DFT results

When SnSiO4 (Pmmm) is calculated with PBEsol, the atomic volume is 10 Å³ per atom.